DFT results

bare Ir(111) substrate, ordered monolayer of the thiol C7H8S (R-SH → RS* + ½ H2, R = benzyl), coverage 4.49 molecules nm⁻², 2 per surface cell | BEEF-vdW on rev-vdW-DF2 geometries (remark: not checked against measurements) | substrate work function before coating: 5.72 eV
low-density amorphous InGaZnO4 (4.75 g/cm³), O atom (neighbours Ga at 1.88 Å (which has 4 O), In at 2.03 Å (5 O), In at 2.11 Å (3 O); 3.15 Å from the defect) at an O vacancy (charge 0; the missing O was bonded to 1 In and 2 Ga; nearest metals In at 1.6 Å, Ga at 1.6 Å, Ga at 2.5 Å, Ga at 3.3 Å and Ga at 3.6 Å) | LAK with a full core hole on r2SCAN geometries (remark: such values missed their lab check; a learned potential made the glass; includes a lasting rearrangement of the glass) | change in oxygen K-edge X-ray absorption onset energy from that of the same atom without the defect: -0.39 eV | O K-edge XAS centroid shift vs. the same atom in the defect-free structure: -0.11 eV